First-principles data

formula; symmetry; system; method; remark; p-orbital spin population in the atom's PAW sphere [electrons]
anatase TiO2; I41/amd; Co on Ti's site, charge -1, spin 2, about Cs symmetry, nucleus: O with 2 Ti at 1.86 to 1.94 Å and 1 Co at 1.99 Å, 1.99 Å from the atom with the most spin, mean of 2 alike; DFT-HSE06; -; 0.070
wurtzite aluminum nitride; -; Si incorporated on the Al sublattice neighboring C incorporated on the N sublattice, charge +1, spin 1/2, about Cs symmetry, nucleus: N with 4 Al at 1.88 to 1.91 Å, 3.02 Å from the atom with the most spin, mean of 2 alike; DFT-HSE06; -; 0.035
θ-Al2O3; C2/m; F on O's site next to Hf on Al's site, charge -1, spin 1/2, on the O site with 3 Al at a mean 1.83 Å and the Al site with 6 O at a mean 1.93 Å, about C1 symmetry, nucleus: O with 3 Al at 1.79 to 2.03 Å and 1 Hf at 2.19 Å, 2.19 Å from the atom with the most spin; DFT-HSE06; -; 0.024
monoclinic ZrO2; P21/c; Ga on Zr's site next to Ti on Zr's site, charge 0, spin 1/2, about C1 symmetry, nucleus: O with 1 Ga at 1.92 Å, 1 Ti at 2.02 Å and 1 Zr at 2.13 Å, 2.49 Å from the atom with the most spin; DFT-HSE06; a lower, rearranged state exists; 0.051
wurtzite ZnO; P63mc; interstitial N, charge 0, spin 1/2, about Cs symmetry, nucleus: O with 4 Zn at 1.95 to 1.98 Å, 2.99 Å from the atom with the most spin, mean of 2 alike; DFT-HSE06; -; 0.005
antiferrodistortive strontium titanate; -; Ag incorporated on the Ti sublattice, charge -1, spin 1, about C1 symmetry, nucleus: O with 2 Ti at 1.93 to 1.98 Å and 2 Sr at 2.61 to 2.67 Å, 5.85 Å from the atom with the most spin, mean of 2 alike; DFT-HSE06; some of the distortion may be the host's own; 0.009
wurtzite gallium nitride; P6_3mc, hexagonal; N-site vacancy neighboring Mn incorporated on the Ga sublattice, charge -1, spin 2, about C1 symmetry, nucleus: N with 4 Ga at 1.92 to 1.96 Å, 3.64 Å from the atom with the most spin; DFT-HSE06; may be spin-contaminated; -0.013
HfO2; Pca21; Y on Hf's site next to Zr on Hf's site, charge +1, spin 1, about C1 symmetry, nucleus: O with 3 Hf at 2.06 to 2.30 Å and 1 O at 2.31 Å, 2.81 Å from the atom with the most spin; DFT-HSE06; the electron may be partly the host's own; 0.305
HZO; Pc, monoclinic; H interstitial neighboring La incorporated on the Hf sublattice, polar orthorhombic phase, Hf and Zr in alternate (001) planes, charge -1, spin 1/2, about C1 symmetry, nucleus: O with 1 H at 1.02 Å, 1 Hf at 2.09 Å, 1 Zr at 2.22 Å and 1 La at 2.48 Å, 3.51 Å from the atom with the most spin; DFT-HSE06; this charge is never the stable one; 0.053